Calculated properties

formula, case, functional, remark, "energy of the initial state relative to the neutral dangling bond alone, H2 in the gas and an electron at the conduction edge of Si0.75Ge0.25 [eV]", "energy of the transition state relative to the neutral dangling bond alone, H2 in the gas and an electron at the conduction edge of Si0.75Ge0.25 [eV]", "energy of the final state relative to the neutral dangling bond alone, H2 in the gas and an electron at the conduction edge of Si0.75Ge0.25 [eV]"
"unsaturated Si bond (backing atoms Ge, Ge, Si) in the vicinity of the boundary between HfO2/SiO2 and Si0.75Ge0.25(001) constrained to the Si in-plane lattice parameter", "0.6 Å into the Si0.75Ge0.25 from interface 4, the lower (001) face of Si0.75Ge0.25 against SiO2, total charge -1, reaction: Si-H + H in a bond of the channel → bare Si + H2", DFT-r2SCAN, one path at one site in one model; the bonds that change differ from those named; the same calculation in HSE06 missed its lab check, -0.67, 0.33, 0.03